First-principles data

zinc blende AlN with Sc on 4.17% of the cation sites, stress-free, one quasi-random Al46Sc2N48 cell by r2SCAN+rVV10 (remark: not checked against measurements) → energy relative to the wurtzite phase 54.3 meV per formula unit
the reactant complex of the gas-phase abstraction Ru(cymene)(tmm) + OH → Ru(cyclo[C(CH(CH3)2)CHCHC(CH2)CHCH])(tmm) + H2O, doublet; cymene: p-cymene, tmm: trimethylenemethane by ωB97M-V//ωB97X-D3(BJ) (remark: not checked against measurements) → enthalpy at 298 K relative to the separated reactants -142.6 kJ/mol
gas-phase reaction Rh(EtCp)(C2H4)2 → Rh(EtCp)(C2H4) + C2H4 by PBE0-D3(BJ) (remark: not checked against measurements) → bond dissociation enthalpy at 298 K 170.2 kJ/mol, reaction entropy at 298 K and 1 bar 172 J/(mol K)
bare (100) face of TiN, reaction SiMe2(NMe2)2 → C6H17N2Si* + H* (by C-H scission, on the surface's metal atoms; SiMe2(NMe2)2 = bis(dimethylamino)dimethylsilane), 1.16 nm² supercell by rev-vdW-DF2//r2SCAN+rVV10 (remark: r2SCAN+rVV10 missed its lab check on barriers) → activation barrier (from the adsorbed state) 1.59 eV, transition-state energy (relative to the separated reactants) 0.41 eV
CH3CH2OH* dissociation to CH2CH2OH* + H* on CO/Rh(111) with 9.9 CO species/nm², surface cell area 1.01 nm² by harmonic transition-state theory on rev-vdW-DF2 (remark: this method missed its lab check on clean surfaces' barriers; any barrier to entering the layer is left out) → log10 of the reaction probability per collision from the gas (300 °C, if the layer doesn't block it) -5.9
cleavage of the FeO–F bond in gas-phase FeOF by r2SCAN-D4//ωB97X-D3(BJ) (remark: not checked against measurements; the double hybrid and the other functionals disagree; a ground state's spin is unsure) → bond dissociation energy at 0 K 5.02 eV
alpha-quartz silica, P incorporated on the O sublattice, charge +1, spin 1, about C1 symmetry, nucleus: Si with 3 O at 1.58 to 1.60 Å and 1 P at 2.21 Å, 2.21 Å from the atom with the most spin by DD-PBE0 on HSE06 geometries (remark: the ground state is unsure) → net spin on the atom (in its Voronoi cell) 0.049 electrons
Al2O3 (amorphous) on Ga2O3(-201) (β phase), Al atom (bonded to 3 O at 1.79 to 1.86 Å and 1 Al at 2.63 Å; 1.6 Å from the defect's centre; 4.7 Å into the amorphous Al2O3 from the interface) at an O vacancy (charge 0; 5.4 Å into the amorphous Al2O3 from the interface) in a stack by r2SCAN ΔSCF on HSE06 geometries (remark: atoms' shifts narrowly missed their lab check; one small model of the interface; the glass has partly ordered; the frozen core made Al's shifts 12% off in test molecules) → core-level Al 2p binding-energy shift (relative to the same atom without the defect) -1.31 eV
Ge(111) surface with each topmost Ge atom bonded to one H atom, etch step (*Ge)3GeF + HF(g) → (*Ge)2GeF2 + *GeH (HF breaking the Ge-Ge back bond), 1.25 nm² surface cell by RPBE//r2SCAN+rVV10 (remark: not checked against measurements) → adsorption energy before reaction (negative if bound) -0.18 eV, reaction energy (from the separated reactants to the product) 0.73 eV
gas-phase reaction Ti(NiPr2)4 → TiH(NiPr2)3 + iPrN=CMe2 by transition-state theory on ωB97M(2)//PBE0-D3(BJ) (remark: not checked against measurements) → log10 of the high-pressure rate constant in s⁻¹ (200 °C) -7.8, log10 of the high-pressure rate constant in s⁻¹ (300 °C) -4.1, log10 of the high-pressure rate constant in s⁻¹ (400 °C) -1.4
dinickel silicide [Pnma], self-supporting film (orientation (010), thickness 0.18 nm), 1-atom-thick layer by RPBE on rescaled r2SCAN geometries → density of states at the Fermi level 0.744 states/(eV atom)
bixbyite indium oxide, pair made of F incorporated on the O sublattice and a missing In atom, charge -2, on the In site with 6 O at 2.18 Å, atom: In with 5 O at 2.10 to 2.24 Å and 1 F at 2.21 Å, 2.2 Å from the defect by DFT-r2SCAN → Bader charge of In (ground state) 1.95 e, change in the Bader charge of In (from the perfect crystal) 0.02 e
TiO2 (α-PbO2 prototype, 8 f.u.) with 1 La-for-Ti and 1 V-for-Ti substitutions, energetically preferred among sampled configurations, mechanically free by r2SCAN+rVV10 (remark: this method missed its lab check; the rutile cell is partly reconstructed; the α-PbO2-type cell is partly reconstructed; these methods wrongly put other TiO2 phases below rutile; the α-PbO2-type cell's phonons weren't tested) → energy relative to the rutile phase -63.8 meV per formula unit
low-density amorphous InGaZnO4 (5.53 g/cm³), Zn atom (bonded to 4 O; to 5 O without the defect; 2.65 Å from the defect) at an O vacancy holding one H (charge +1; as H on metal; the missing O was bonded to 1 Ga and 3 Zn; nearest metals Ga at 1.9 Å, Zn at 2.1 Å, Zn at 2.7 Å, Zn at 3.3 Å and Zn at 3.4 Å) by HSE06 on r2SCAN geometries (remark: such values missed their lab check; a learned potential made the glass) → quadrupole coupling C_Q of ⁶⁷Zn 40.0 MHz
reaction Co(tmeda)Cl2* → Co(CH3N(CH2)CH2CH2N(CH3)CH3)Cl2* + H* on Co/Si-terminated CoSi(100), tmeda: tetramethylethylenediamine by r2SCAN+rVV10//rev-vdW-DF2 (remark: the same calculation in rev-vdW-DF2 missed its lab check; the barrier may be far too high, as the path may not begin at the reactant's lowest pose; the slab's lower magnetic state isn't used) → energy of the transition state relative to the gas-phase reactant -1.90 eV
polar dissociation of an isolated OsI4 molecule to OsI3⁺ and I⁻ by electron impact by ωB97M-V//ωB97X-D3(BJ) (remark: not checked against measurements) → thermochemical threshold energy at 0 K 7.17 eV
amorphous indium gallium zinc oxide with an atomic ratio of In:Ga:Zn = 3:2:1, Ga atom (neighbours O at 1.77, 1.85, 1.87 and 1.89 Å; nearest metal Zn at 2.78 Å; 3.78 Å from the defect) at interstitial H (charge +1; as a hydroxyl; nearest metals In at 2.4 Å, In at 2.6 Å, Ga at 2.6 Å, Ga at 2.6 Å and Zn at 2.7 Å) by HSE06 on r2SCAN geometries (remark: such values missed their lab check; a learned potential made the glass) → quadrupole coupling C_Q of ⁷¹Ga -30.1 MHz, field-gradient asymmetry η 0.23
isolated neutral Be–In atom pair, lowest unrestricted SCF solution located by scalar-relativistic r2SCAN → expectation value of S² (0.125 Å apart) 0.76, expectation value of S² (0.15 Å apart) 0.76, expectation value of S² (0.2 Å apart) 0.76, expectation value of S² (0.25 Å apart) 0.76, expectation value of S² (0.3 Å apart) 0.76, expectation value of S² (0.35 Å apart) 0.76
Si dangling bond (backed by three N) with added OH near the interface of Si3N4 on the polar faces of GaN, 1.0 Å into amorphous Si3N4 from interface 2 (N face, (000-1), of GaN) by HISS (remark: one site in one model; the site was built around H, so may be tight; a lower structure may be missing; not checked against measurements) → binding energy (positive if bound) relative to a free OH radical (charge 0 before and after) 5.73 eV, binding energy (positive if bound) relative to a free OH radical (Fermi level at the VBM of GaN) 2.37 eV, binding energy (positive if bound) relative to a free OH radical (Fermi level at mid-gap of GaN) 4.39 eV, binding energy (positive if bound) relative to a free OH radical (Fermi level at the CBM of GaN) 5.46 eV
charge-compensated Al-doped tetragonal HfO2 (P42/nmc) with Al on 6.25% of cation sites and vacancies on 1.56% of O sites, lattice-matched to the polar phase's (111) plane under +1% biaxial strain, own minimum-energy orientation, cation disorder from a single Hf30Al2O63 SQS by DFT-PBEsol (remark: not checked against measurements; the tetragonal cell is distorted, and is tetragonal only on average) → shortest edge of the pseudocubic cell 5.050 Å, middle edge of the pseudocubic cell 5.060 Å, longest edge of the pseudocubic cell 5.209 Å
the reaction H2O* + Cl* → HCl* + OH* on Mo(111) by RPBE//rev-vdW-DF2 (remark: freeing the products takes more than this barrier; a lower minimum lies just before the saddle; only an estimate, as no saddle converged; a reactant or product has no intact minimum) → activation barrier from the separately adsorbed reactants 1.30 eV
single Hf adatom on the Ru(0001) surface by transition-state theory on RPBE with r2SCAN+rVV10's prefactor (remark: the same calculation in r2SCAN+rVV10 missed its lab check on barriers) → rate per path of hopping in the easiest direction (25 °C) 1.3e+06 s⁻¹, rate per path of hopping in the easiest direction (100 °C) 2.3e+07 s⁻¹, rate per path of hopping in the easiest direction (250 °C) 5.7e+08 s⁻¹, rate per path of hopping in the easiest direction (400 °C) 3.5e+09 s⁻¹
titanium disilicide [Fddd], interstitial F diffusion, a < b < c, along the fastest direction [100], p(F2) = 1 bar, assuming a dilute solution and no compound formation by r2SCAN+rVV10 + harmonic transition-state theory on rescaled r2SCAN geometries and vibrations (remark: not checked against measurements; beyond the dilute limit, so only a formal value) → log10 of the permeability in atoms/(m s) (100 °C) 16.0
amorphous Al2O3 capacitor with TiN(001) electrodes, O atom (bonded to 3 Al at 1.74 to 1.82 Å; 3.9 Å into the amorphous Al2O3 from the electrode's outer plane) in a stack by PBEsol ΔSCF on r2SCAN geometries (remark: atoms' shifts narrowly missed their lab check; one small model of the interface; the stack has a lower, rebuilt form; the oxide's binding energies are probably too high) → core-level O 1s binding energy (from the Fermi level, calibrated to one measured line) 532.59 eV
polar o-ZrO2 with 12.5% of the cations replaced by Sn, cell relaxed to zero stress, single Zr28Sn4O64 SQS, all units switched together via the tetragonal structure by DFT (LDA) (remark: the same calculation in r2SCAN+rVV10 missed its lab check; real films switch at far lower fields) → intrinsic coercive field from the path's steepest slope (forward) 8.5 MV/cm, intrinsic coercive field from the path's steepest slope (backward) 10.5 MV/cm
monoclinic ZrO2 [P21/c], Pt on Zr's site by DFT-r2SCAN → Bader charge of the Pt atom (defect charge +2) 1.94 e, Bader charge of the Pt atom (defect charge +1) 1.82 e, Bader charge of the Pt atom (defect charge 0) 1.65 e, Bader charge of the Pt atom (defect charge -2) 0.90 e, Bader charge of the Pt atom (defect charge -4) 0.02 e
monoanion [HfF3(OH)2(H2O)]⁻ in water solution, six-coordinate octahedral, total spin 0 by ωB97M-V/SMD//B3LYP-D4 with no outer waters → intrinsic atomic orbital charge on Hf 1.78 e, mean intrinsic atomic orbital charge per F ligand -0.63 e, mean intrinsic atomic orbital charge per hydroxide ligand -0.53 e, intrinsic atomic orbital charge on the water ligand 0.17 e, intrinsic atomic orbital charge on the most positive H 0.436 e
H-loss channel forming GaBr⁻ in DEA to gaseous GaHBr by ωB97M-V//ωB97X-D3(BJ) (remark: not checked against measurements) → thermochemical threshold energy at 0 K 0.67 eV
(010) 180° domain wall in orthorhombic Pca21 Hf0.500Zr0.500O2, tetragonal distortion pattern reversed across the wall, polar layers aligned, Pbca-like at the wall, single random configuration of 168 sites by r2SCAN+rVV10 → lattice constant a (of a single domain) 5.250 Å, lattice constant b (of a single domain) 5.040 Å, lattice constant c (of a single domain) 5.063 Å
BaTiO3 crystallized in a perovskite lattice, (001) film at +3% biaxial strain, space group Amm2, pseudocubic axes a ≤ b, single domain at 0 K and fixed strain by DFT-PBEsol (remark: the same calculation in r2SCAN+rVV10 missed its lab check; the cell is polar, so this may be a frozen ferroelectric's response) → mean static permittivity 43.0, static permittivity normal to the film 76.1, static permittivity along a 26.4, static permittivity along b 26.4, static permittivity along c 76.1
TiCl4 adsorbed on fluorinated bixbyite Y2O3(111) with 3.1 bridging F per nm², molecular adsorbate, areal density 0.52 nm⁻² by r2SCAN+rVV10 (remark: partly dissociated, with a bond stretched by over 18%; a bond of the surface opens) → shortest bond from adsorbate Cl to surface Y 2.73 Å, shortest bond from adsorbate Ti to surface O 1.78 Å, largest change in Ti-Cl bond length on adsorption 0.448 Å
La2Si2O7 in non-crystalline form, reaction Si-O + H2O → Si-OH + H-O of one molecule with one Si-O bond, for cleavage of one typical Si–O bond of length 1.64 Å, Si center bound to 4 O, departing O bound to 1 Si and 2 La, angles at O of 95° and 118° to the bond by r2SCAN+rVV10 (remark: a learned potential made the glass; other bonds change too) → zero-point correction to the energy of the molecule beside the bond before it reacts (relative to the free gas and the empty glass) 0.13 eV, zero-point correction to the reaction energy (from the free gas and the empty glass) 0.08 eV